DFT results

Within PET-MAD-S 1.6 (machine-learned potential), Pd<sub>i</sub><sup>0</sup> in La<sub>2</sub>Pd<sub>2</sub>Cd (P4/mbm) (30-atom host supercell, chemical potentials taken from the elemental phases) is found to have a formation energy of 0.03 eV.
Within SevenNet-0 (machine-learned potential), Vac<sub>Ti</sub><sup>0</sup> in Li<sub>4</sub>TiO<sub>4</sub> (Cmcm) (36-atom host supercell, chemical potentials taken from the elemental phases) is found to have a formation energy of 15.53 eV.
A neutral Mo vacancy in 2H-MoTe2 (P63/mmc) (under +1% of biaxial strain in the (0001) plane, 24-atom cell, Mo-rich) was studied in AM05 (remark: doubtful: it includes the strain energy of another functional's geometry), where its formation energy equals 3.07 eV.
Vac<sub>Y</sub><sup>0</sup> in half-Heusler YPdSb (24-atom host supercell, chemical potentials taken from the elemental phases) was studied in rVV10 (remark: doubtful: it includes the strain energy of another functional's geometry), where its formation energy equals 3.95 eV.
Within MACE-MPA-0 (machine-learned potential), Ag<sub>Si</sub><sup>0</sup> in SrAg<sub>2</sub>Si<sub>2</sub> (I4/mmm) (25-atom host supercell, chemical potentials taken from the elemental phases) is found to have a formation energy of 0.60 eV.
A neutral O interstitial in TiSi3O8 (P2/m) (48-atom cell, from the pure elements) was studied in PBEsol, where its formation energy equals 2.75 eV.
Within PBE, a neutral O interstitial in Y2TaNbO8 (C2) (24-atom cell, from the pure elements) (remark: doubtful: it includes the strain energy of another functional's geometry) is found to have a formation energy of 1.83 eV.
A neutral O vacancy (3-fold site) in monoclinic ZrO2 (P21/c) (24-atom cell, Zr-rich) was studied in PET-OMAD-S (machine-learned potential), where its formation energy equals 1.33 eV.
Within r²SCAN, Vac<sub>F</sub><sup>0</sup> in anti-CdI2-type Ag<sub>2</sub>F (supercell of 27 atoms, under fluorine-rich conditions) is found to have a formation energy of 3.28 eV.
Vac<sub>Ti</sub><sup>0</sup> in epsilon-Ti<sub>2</sub>N (P4<sub>2</sub>/mnm) (supercell of 24 atoms, under nitrogen-rich conditions) was studied in PBEsol (remark: doubtful: it includes the strain energy of another functional's geometry), where its formation energy equals 1.90 eV.
Within MACE-MPA-0 (machine-learned potential), a neutral H interstitial in K2TaNbO6 (P4/mmm) (30-atom cell, from the pure elements) is found to have a formation energy of 2.60 eV.
Within PBEsol, N<sub>i</sub><sup>0</sup> in HfZr<sub>3</sub>CN<sub>3</sub> (R3m) (32-atom host supercell, chemical potentials taken from the elemental phases) is found to have a formation energy of 2.63 eV.
Se<sub>Au</sub><sup>0</sup> (4-fold site) in beta-AuSe (supercell of 36 atoms, under selenium-rich conditions) was studied in PET-OMAD-S (machine-learned potential) (remark: doubtful: it includes the strain energy of another functional's geometry), where its formation energy equals 0.41 eV.
Within PBEsol, a neutral Ga vacancy in InGaN2 (R3m) (28-atom cell, from the pure elements) is found to have a formation energy of 7.10 eV.
H<sub>i</sub><sup>0</sup> in Mn5Si3-type Nb<sub>5</sub>Si<sub>3</sub> (supercell of 32 atoms, under silicon-rich conditions) was studied in PBE, where its formation energy equals -0.71 eV.
Within optB88-vdW, Vac<sub>Se</sub><sup>0</sup> (site 4 of 5) in ordered Hf<sub>0.2</sub>Ti<sub>0.8</sub>Se<sub>2</sub> (P-3m1) (45-atom host supercell, chemical potentials taken from the elemental phases) (remark: doubtful: it includes the strain energy of another functional's geometry) is found to have a formation energy of 2.29 eV.
Within PBE, Vac<sub>Fe</sub><sup>0</sup> (site 1 of 2) in PbFe<sub>2</sub>TiO<sub>6</sub> (R3) (40-atom host supercell, chemical potentials taken from the elemental phases) (remark: doubtful: it includes the strain energy of another functional's geometry) is found to have a formation energy of 3.35 eV.
Vac<sub>As</sub><sup>0</sup> in CuPt-ordered GaAs<sub>0.5</sub>Sb<sub>0.5</sub> (R3m) (28-atom host supercell, chemical potentials taken from the elemental phases) was studied in PBE (remark: doubtful: it includes the strain energy of another functional's geometry), where its formation energy equals 2.04 eV.
Vac<sub>S</sub><sup>0</sup> in ordered SnS<sub>0.5</sub>SeTe<sub>0.5</sub> (P3m1) (24-atom host supercell, chemical potentials taken from the elemental phases) was studied in PET-OMAD-S (machine-learned potential) (remark: doubtful: it includes the strain energy of another functional's geometry), where its formation energy equals 0.75 eV.
Within MS2, Mg<sub>Cd</sub><sup>0</sup> in ordered Mg<sub>0.5</sub>Cd<sub>0.25</sub>Zn<sub>0.25</sub>O (P3m1) (32-atom host supercell, chemical potentials taken from the elemental phases) (remark: doubtful: it includes the strain energy of another functional's geometry) is found to have a formation energy of -3.75 eV.
Within PBE, a neutral Al-on-In antisite (site 3 of 3) in In3Al2AsSb4 (Cm) (30-atom cell, from the pure elements) (remark: doubtful) is found to have a formation energy of -0.10 eV.
Within r²SCAN, a neutral Te interstitial in MoReS2Te2 (Imm2) (24-atom cell, from the pure elements) is found to have a formation energy of 3.99 eV.
Within PBE, a neutral Au vacancy in B2 AuZn (Pm-3m) (32-atom cell, Au-rich) is found to have a formation energy of 0.48 eV.
Vac<sub>As</sub><sup>0</sup> (site 2 of 5) in ordered Ga<sub>0.8</sub>Al<sub>0.2</sub>As (R3m) (30-atom host supercell, chemical potentials taken from the elemental phases) was studied in vdW-DF2 (remark: doubtful: it includes the strain energy of another functional's geometry), where its formation energy equals 1.96 eV.